Calculated properties

According to harmonic transition-state theory on optB88-vdW//rev-vdW-DF2, the conversion of one adsorbed H2O2 to 2 adsorbed OH species on the iridium (111) surface precovered by PF3 at an areal density of 2.9 per nm² (slab cell with a surface area of 1.03 nm²) (remark: the same calculation in rev-vdW-DF2 missed its lab check on clean surfaces' barriers) has a log10 k_fwd (s⁻¹) at 200 °C of 12.8, a log10 k_fwd (s⁻¹) at 300 °C of 12.8, a log10 k_fwd (s⁻¹) at 400 °C of 12.9 and a log10 of the reverse rate constant in s⁻¹ at 300 °C, per site at unit coverages of -6.2.
At the ωB97M-V/SMD//B3LYP-D4 level, the TS1 structure for attack of HCl on In(OH)F(H2O)-OIn(OH)2(H2O) (a molecular model of In2O3) leading to In–O cleavage in water (3 further explicit waters, etchant at 1 mol/L, its parts already together, a path on which the metal first binds the new group; at this point: In-Cl forms) shows an In-O WBO (bond to leaving group) of 0.36 and a bond order (Wiberg) of the nascent In–Cl bond of 0.21.
According to dielectric-dependent r2SCAN hybrid on r2SCAN geometries, Si-site C at the Si-core 30° partial (Shockley type, basal plane) in hexagonal SiC (P63mc, No. 186) (4H polytype, Burgers vector 1/3⟨1-100⟩, line along ⟨11-20⟩, glide plane (0001), core structure: glide set, with its core atoms paired along the line, one defect per 12.3 Å of line) (remark: the same calculation in r2SCAN missed its lab check in Si) has a binding energy to the dislocation in charge state 0 (positive = attractive) of 1.69 eV.
According to DD-r2SCAN, Re on Mg's site in MgO (Fm-3m) (net spin 2 μB at charge +3 and 3 μB at charge +2) has a mass-weighted atomic displacement between the relaxed +3 and +2 charge states of 1.07 amu^½ Å and a peak atomic displacement for the +3/+2 charge-state pair of 0.09 Å.